Calculated properties

The magnesium–oxygen complex (Mg(Zn)–O(i)) in monoclinic IGZO (P2/m, monoclinic) (row-ordered Ga/Zn, charge state -2) was studied in r2SCAN (remark: such values missed their lab check, which had only other elements), where its initial-state Ga 2p core-level binding energy shift relative to the pristine crystal for an atom 2.3 Å from the defect center equals -0.97 eV, its initial-state Zn 2p core-level binding energy shift relative to the pristine crystal for an atom 2.3 Å from the defect center equals -0.86 eV, its initial-state Zn 2p core-level binding energy shift relative to the pristine crystal for an atom 2.5 Å from the defect center equals -0.77 eV, its initial-state Ga 2p core-level binding energy shift relative to the pristine crystal for an atom 2.7 Å from the defect center equals -0.75 eV, its initial-state Zn 2p core-level binding energy shift relative to the pristine crystal for an atom 3.2 Å from the defect center equals -0.89 eV and its initial-state Ga 2p core-level binding energy shift relative to the pristine crystal for an atom 3.6 Å from the defect center equals -0.78 eV.